We ran r2SCAN meta-GGA on the Rh-Pd-Sn compound RhPd3Sn2 (space group Pmc21) and found that its Sn 5p orbital occupancy per atom is 2.5 and its centroid of the occupied Sn 5p PDOS (EF = 0) is -4.06 eV. When the Zr-Ni-Au-Al compound ZrNiAuAl (space group P-6m2) is calculated with r2SCAN meta-GGA, the Al 3p orbital occupancy per atom is 2.6 and the centroid of the occupied Al 3p PDOS (EF = 0) is -3.37 eV. We ran r2SCAN meta-GGA on the Hf-Zr-V compound HfZrV4 (space group F222) and found that its Hf 5d orbital occupancy per atom is 3.1, its centroid of the occupied Hf 5d PDOS (EF = 0) is -1.35 eV, its Zr 4d orbital occupancy per atom is 3.2, its centroid of the occupied Zr 4d PDOS (EF = 0) is -1.35 eV, its V 3d orbital occupancy per atom is 3.9 and its centroid of the occupied V 3d PDOS (EF = 0) is -1.28 eV. We ran r2SCAN+U on LaMnO4 (lanthanum manganese oxide) (space group P21/c) and found that its O 2p orbital occupancy per atom is 4.7 and its normalized first moment of the occupied O 2p projected density of states about the VBM is -3.16 eV. When the Yb-Ru-Ga compound Yb2Ru3Ga10 (space group P4/mbm) is calculated with r2SCAN meta-GGA, the Ga 4s orbital occupancy per atom is 0.9, the centroid of the occupied Ga 4s PDOS (EF = 0) is -6.75 eV, the Ga 4p orbital occupancy per atom is 2.0 and the centroid of the occupied Ga 4p PDOS (EF = 0) is -3.49 eV. When the La-Rh-Ir-Ga compound La2RhIrGa4 (space group Amm2) is calculated with r2SCAN meta-GGA, the La 5d orbital occupancy per atom is 2.1, the centroid of the occupied La 5d PDOS (EF = 0) is -2.83 eV, the La 4f orbital occupancy per atom is 0.2, the centroid of the occupied La 4f PDOS (EF = 0) is -1.84 eV, the Rh 4d orbital occupancy per atom is 8.3 and the centroid of the occupied Rh 4d PDOS (EF = 0) is -2.71 eV. We ran r2SCAN+rVV10 on Rb2Li2ZrSe4 (rubidium lithium zirconium selenide) (space group C2/m) and found that its Rb 4p orbital occupancy per atom is 6.0, its normalized first moment of the occupied Rb 4p projected density of states about the VBM is -10.74 eV, its Zr 4d orbital occupancy per atom is 2.6, its Se 4p orbital occupancy per atom is 5.0 and its normalized first moment of the occupied Se 4p projected density of states about the VBM is -1.75 eV. We ran r2SCAN+U on CuAuF6 (space group P21/c) and found that its Cu 3d orbital occupancy per atom is 9.0, its normalized first moment of the occupied Cu 3d projected density of states about the VBM is -3.19 eV, its Au 5d orbital occupancy per atom is 8.3, its normalized first moment of the occupied Au 5d projected density of states about the VBM is -4.52 eV, its F 2p orbital occupancy per atom is 5.6 and its normalized first moment of the occupied F 2p projected density of states about the VBM is -3.30 eV. When AcP3N6 (space group Ibam) is calculated with r2SCAN meta-GGA, the Ac 6d orbital occupancy per atom is 1.1, the normalized first moment of the occupied Ac 6d projected density of states about the VBM is -3.40 eV, the Ac 5f orbital occupancy per atom is 0.4, the normalized first moment of the occupied Ac 5f projected density of states about the VBM is -2.84 eV, the P 3p orbital occupancy per atom is 1.6 and the normalized first moment of the occupied P 3p projected density of states about the VBM is -6.02 eV. We ran r2SCAN+U on YZn3Mn4O12 (yttrium zinc manganese oxide) (space group Im-3) and found that its O 2p orbital occupancy per atom is 5.1 and its centroid of the occupied O 2p PDOS (EF = 0) is -4.15 eV. When C18H8N2 (space group P21/c) is calculated with r2SCAN+rVV10, the C 2p orbital occupancy per atom is 2.7, the normalized first moment of the occupied C 2p projected density of states about the VBM is -4.68 eV, the H 1s orbital occupancy per atom is 0.7, the normalized first moment of the occupied H 1s projected density of states about the VBM is -5.79 eV, the N 2p orbital occupancy per atom is 3.6 and the normalized first moment of the occupied N 2p projected density of states about the VBM is -3.29 eV. We ran r2SCAN meta-GGA on Si2N3H (space group Cmc21) and found that its Si 3p orbital occupancy per atom is 1.1, its normalized first moment of the occupied Si 3p projected density of states about the VBM is -4.68 eV, its N 2p orbital occupancy per atom is 4.6, its normalized first moment of the occupied N 2p projected density of states about the VBM is -3.44 eV, its H 1s orbital occupancy per atom is 0.4 and its normalized first moment of the occupied H 1s projected density of states about the VBM is -5.75 eV.